First-principles data

Formula, Symmetry, System, Method, Remark, Result
TlSe-type TlInTe2, -, -, PW91, doubtful: it includes the strain energy of another functional's geometry, formation energy -0.32 eV per atom
hexagonal RbC8(10-10) surface, P6/mmm, t_film = 17.1 Å, LDA, -, surface energy 3.03 J/m²